HBr + In(OH)2(SbH2)(H2O) → InBr(OH)2(H2O) + SbH3 (in water), 1 M undissociated species in pure water, implicit solvent only by PBE0-D3(BJ)/SMD//B3LYP-D4 (remark: checked against only a few measurements) => Gibbs energy of reaction at 25 °C -42.6 kJ/mol
initially bare wurtzite ZnO(10-10), after adsorbing 8.9 H per nm², 1.34 nm² cell by HSE06//r²SCAN+rVV10 => highest occupied level of the slab (relative to vacuum) -7.39 eV, lowest unoccupied level of the slab (relative to vacuum) -4.70 eV
clean Ru(0001), reaction HCOOH → CHO2* + H* (by C-H scission), cell footprint 1.01 nm², gas pressure set to 10 Pa by transition-state theory on r²SCAN+rVV10 (remark: this method missed its lab check on sticking probabilities; a lower path may exist; assumes that the H is carried off; the saddle may be that of another motion) => log10 of the net rate per site in s⁻¹, ignoring competing reactions (150 °C) 4.6, log10 of the net rate per site in s⁻¹, ignoring competing reactions (250 °C) 4.5, log10 of the net rate per site in s⁻¹, ignoring competing reactions (350 °C) 4.4, log10 of the net rate per site in s⁻¹, ignoring competing reactions (450 °C) 4.1
the aqueous conversion of [Fe(C4H3O6)(H2O)3] (octahedral, sextet, ligand bound by 1 alcohol O and 2 carboxyl O, protonated at alcohol O) to [Fe(C4H4O6)(OH)(H2O)2] (octahedral, sextet, ligand bound by 1 alcohol OH and 2 carboxyl O, protonated at alcohol O and coordinated alcohol O), balanced by liquid water; ligand, in any protonation state: L-tartrate by ωB97M-V/SMD//B3LYP-D4 with no outer waters (remark: not checked against measurements) => standard Gibbs energy change at 25 °C 8.9 kJ/mol
free-standing (001) slab of tetragonal (P42/nmc) ZrO2 with 6 cation layers, Miller indices referred to a 3.6 × 3.6 × 5.2 Å cell, 3 H2O adsorbed per 26 Å² surface cell on each side by r²SCAN+rVV10 (remark: this method missed its lab check; the film left that phase as it relaxed, and what it became depends on the search) => energy change from the bare film (per H2O taken up, negative if favorable) -1.180 eV
amorphous In-Ga-Zn-O (In:Ga:Zn = 2:2:1), O atom (bonded to 2 In and 1 Ga at 1.86 to 2.15 Å), quenched, defect-free, sample ID 1 by LAK on r²SCAN geometries (remark: such values missed their lab check; a learned potential made the glass) => quadrupole coupling C_Q of ¹⁷O 2.47 MHz
clean (100) surface of TiC, reaction BuSH → C4H9S* + H* (by C-H scission; BuSH = butanethiol), 1.21 nm² of surface per supercell by rev-vdW-DF2//r²SCAN+rVV10 (remark: r2SCAN+rVV10 missed its lab check on barriers) => activation barrier (from the adsorbed state) 1.18 eV, transition-state energy (relative to the separated reactants) 0.23 eV
β-Si3N4(0001) with 6.0 NH2 and 6.0 NH per nm², reaction Hf-N-H* + Ti(NMe2)4 → Hf-N-Ti(NMe2)3* + HNMe2 (next cycle's ligand exchange; following N-H* + HfCl4 → N-HfCl3* + HCl and then N-HfCl3* + NH3 → N-HfCl2(NH2)* + HCl and then N-HfCl2(NH2)* + NH3 → N-HfCl(NH2)2* + HCl and then N-HfCl(NH2)2* + NH3 → N-Hf(NH2)3* + HCl; the grafted Hf is bonded to one N and two NH2 of the surface), 1.50 nm² cell by rev-vdW-DF2//r²SCAN+rVV10 (remark: r2SCAN+rVV10 missed its lab check on barriers) => activation barrier (from the adsorbed state) 0.64 eV, transition-state energy (relative to the separated reactants) 0.07 eV, reverse barrier (from the adsorbed products) 0.76 eV, overall barrier (largest rise from any state to a later one, desorption included) 0.64 eV
La_Al in the Mo(110)/a-Al2O3/Mo(110) stack, 2.7 Å from the electrode's outer plane at interface 1, at a site bonded to 4 O, 8.9×10¹³ per cm² by GGA-PBEsol (remark: one site in one model; includes a wider rearrangement of the stack; not checked against measurements) => formation energy at the electrode's Fermi level (against double hcp La and fcc Al) -0.90 eV
hafnium orthosilicate [I41/amd, tetragonal], O monovacancy (V_O), charge +2, atom: Hf with 7 O at 1.99 to 2.27 Å, 2.3 Å from the defect by HSE06 ΔSCF on r²SCAN geometries (remark: such values missed their lab check, which had only other elements; the frozen core may make Hf's shifts 10 to 20% too large) => core-level Hf 4f binding-energy shift (relative to the perfect crystal) 0.86 eV
free pair of neutral arsenic and krypton atoms, lowest state found, classical two-body scattering using the repulsive portion of V(R), COM collision energy by scalar-relativistic PBE0 (remark: not checked against measurements) => momentum-transfer cross section (at 100 eV) 4.45 Å², momentum-transfer cross section (at 300 eV) 2.66 Å², momentum-transfer cross section (at 1000 eV) 1.43 Å², momentum-transfer cross section (at 3000 eV) 0.749 Å²
Si(100)-(2×1) with the dangling bond of each dimer atom saturated by H, band of the twist of CH2 bonded to C and N (3 modes per cell) at the reacting site after the step Si-H* + Hf(NEtMe)4 → Si-Hf(NEtMe)3* + HNEtMe, computational cell 1.2 nm² in area by r²SCAN+rVV10 (remark: the product may have lower forms) => share of the named motion in the band 57 %
decomposition of the CoCl adsorbate to Co and Cl adatoms on cobalt (0001) by harmonic transition-state theory on RPBE//rev-vdW-DF2 (remark: the saddle has no imaginary mode on a rigid slab) => log10 of the forward rate constant in s⁻¹ (200 °C) 6.7, log10 of the forward rate constant in s⁻¹ (300 °C) 7.6, log10 of the forward rate constant in s⁻¹ (400 °C) 8.3, log10 of the backward rate constant in s⁻¹ (300 °C, per site at unit coverages) 10.1
acid hydrolysis of the Si–N bond in the silicon nitride cluster model Si(NH2)2(OH)-NHSiH3 by H3O⁺ in aqueous solution, no further explicit waters, etchant at 1 mol/L, an alternative to the lowest path found, associative path by PBE0-D3(BJ)/SMD//B3LYP-D4 (remark: this method missed its lab check; with so few waters the separated reactants lie too high, so the etchant seems too reactive; ωB97M-V's Si-N barriers are far below those from measured etch rates) => Gibbs energy barrier at 25 °C (largest rise from the reactants or any minimum reached first) 123.3 kJ/mol
the gas-phase ligand exchange TaBr5 + BH3 → TaHBr4 + BH2Br by collision-limit rate theory on ωB97M-V//ωB97X-D3(BJ) (remark: not checked against measurements; no saddle was found, and the real rate may be far lower) => log10 of an upper bound on the rate constant in cm³ molecule⁻¹ s⁻¹ (100 °C, high-pressure limit) -10.8, log10 of an upper bound on the rate constant in cm³ molecule⁻¹ s⁻¹ (200 °C, high-pressure limit) -10.2, log10 of an upper bound on the rate constant in cm³ molecule⁻¹ s⁻¹ (300 °C, high-pressure limit) -9.8, log10 of an upper bound on the rate constant in cm³ molecule⁻¹ s⁻¹ (400 °C, high-pressure limit) -9.6
Ni adatom on Ni/Si-terminated fluorite NiSi2(110), unreconstructed by r²SCAN (remark: this method missed its lab check on pure metals' adatoms; which defect holds an off-stoichiometry is unsure; a lower path may exist; this ideal face wouldn't be stable in equilibrium) => activation energy of diffusion, formation plus migration (across [-110], stoichiometric crystal at 300 °C) 3.04 eV